Simulation summary

According to DFT-r2SCAN, monoclinic ScGaCl<sub>6</sub> (C2) has a harmonic mean of the directional hole effective masses of 1.835 m_0.
According to DFT-HSE06, orthorhombic Rh<sub>2</sub>Pd<sub>7</sub> (Fmmm) has a mean density of states in a window of roughly ±0.2 eV centred on E<sub>F</sub> of 0.530 states/eV per atom, a spin polarization near the Fermi level of -70.07 % and a maximum site-projected spin moment of 1.635 Bohr magnetons.
According to HISS, rhombohedral AlB<sub>4</sub>NP<sub>4</sub> (R3m) has a calculated band-gap energy of 0.00 eV.
According to LAK, orthorhombic TiNi<sub>3</sub> (Pmmn) (at a pressure of 15 GPa) (remark: doubtful: the average over energy may be far from the value at the Fermi level itself, and can even change the other way) has a mean density of states in a window of roughly ±0.2 eV centred on E<sub>F</sub> of 0.409 states/eV per atom.
At the DFT-PBEsol level, LaHf5N4 (C2/m) shows a formation energy from the elements of -1.40 eV per atom.
According to DFT-HSE06, orthorhombic Ba<sub>3</sub>C (Cmme) has a formation energy from the elements of 0.62 eV per atom.
According to DFT-PBEsol, CoAl6Ge2 (P-6) (-1.5% uniaxial strain along [11-20]) has a mean atomic volume of 16.1 Å3/atom.
According to BEEF-vdW, monoclinic CdMg<sub>4</sub>Se<sub>3</sub>Te<sub>2</sub> (Cm) has a calculated E<sub>g</sub>^dir of 1.616 eV.